Computed values

Crystal & Case & Functional & Remark & Result \\
\hline
amorphous SiO$_{2}$ surface with an OH density of 4.1 nm⁻² & H2 adsorbed on a full inhibitor layer of trimethoxy(phenyl)silane (bound by SiPh(OMe)3 + H* → SiC8H11O2* + CH4O; 2.1 per nm²), 1.45 nm² cell & transition-state theory on optB88-vdW//r²SCAN+rVV10 & r2SCAN+rVV10 missed its lab check on layers' densities and losses; one patch of a glass that a learned potential made; the slab has a lower form & log10[k$_{des}$,mol (s⁻¹)] at 150 °C 12.3; log10[k$_{des}$,mol (s⁻¹)] at 250 °C 12.2; log10[k$_{des}$,mol (s⁻¹)] at 350 °C 12.2; log10[k$_{des}$,mol (s⁻¹)] at 450 °C 12.1 \\
pristine Mo(110) & bis(tert-butylimido)bis(dimethylamido)molybdenum adsorbed on a full inhibitor layer of 3-hexyne (bound by hexyne → C6H9* + ½ H2; 3.3 per nm²), less one molecule per cell,, 1.54 nm² cell & transition-state theory on rev-vdW-DF2//r²SCAN+rVV10 & not checked against measurements; with estimated vibrations & log10[k$_{des}$,mol (s⁻¹)] at 150 °C 11.7 \\
bare TiN(100) & tricarbonyl(2,3-dimethylbutadiene)ruthenium adsorbed on a full inhibitor layer of butanal (bound by butanal → C4H7O* + ½ H2; 5.6 per nm²), less one molecule per cell,, 1.78 nm² cell & transition-state theory on r²SCAN+rVV10 & not checked against measurements; its electronic state is in doubt; with estimated vibrations & log10[k$_{des}$,mol (s⁻¹)] at 150 °C 12.3 \\
pristine W(110) & tetrakis(dimethylamido)hafnium adsorbed on a full inhibitor layer of acetic acid (bound by AcOH → C2H3O2* + ½ H2; 7.4 per nm²), 1.48 nm² cell & transition-state theory on optB88-vdW//r²SCAN+rVV10 & not checked against measurements; with estimated vibrations & log10[k$_{des}$,mol (s⁻¹)] at 150 °C 11.2; log10[k$_{des}$,mol (s⁻¹)] at 250 °C 12.7 \\
β-Si3N4(0001) with 6.0 Cl and 6.0 NH per nm² & butanethiol adsorbed, 1.50 nm² cell & transition-state theory on ωB97M-V//r²SCAN+rVV10 & not checked against measurements & log10[k$_{des}$,mol (s⁻¹)] at 150 °C 12.7 \\
pristine Ru(0001) & (cyclopentadienyl)tris(dimethylamido)hafnium adsorbed on a full inhibitor layer of ethanethiol (bound by EtSH → C2H5S* + ½ H2; 6.3 per nm²), 1.57 nm² cell & transition-state theory on optB88-vdW//r²SCAN+rVV10 & not checked against measurements; with estimated vibrations & log10[k$_{des}$,mol (s⁻¹)] at 150 °C 10.8; log10[k$_{des}$,mol (s⁻¹)] at 250 °C 12.4 \\
amorphous Al$_{2}$O$_{3}$ surface with an OH density of 7.2 nm⁻² & isopropoxodimethylaluminium adsorbed on a full inhibitor layer of aniline (bound by aniline + OH* → C6H6N* + H2O; 4.5 per nm²), 1.11 nm² cell & transition-state theory on HSE06-D3(BJ)//r²SCAN+rVV10 & not checked against measurements; one patch of a glass that a learned potential made; the slab has a lower form; with estimated vibrations & log10[k$_{des}$,mol (s⁻¹)] at 150 °C 12.2 \\
pristine Cu(111) & tetrakis(tert-butoxo)hafnium adsorbed on a full inhibitor layer of acetic acid (bound by AcOH → C2H3O2* + ½ H2; 6.7 per nm²), 1.48 nm² cell & transition-state theory on optB88-vdW//r²SCAN+rVV10 & not checked against measurements; with estimated vibrations & log10[k$_{des}$,mol (s⁻¹)] at 150 °C 11.1; log10[k$_{des}$,mol (s⁻¹)] at 250 °C 13.0 \\